Calculated properties

Formula	Symmetry	Method	Remark	Energy of mixing from SnS and SnSe in the Pnma structure [meV/atom]
monoclinic Sn8Se7S	No. 8	MACE-MPA-0 (machine-learned potential)	doubtful: it includes the strain energy of another functional's geometry	0.801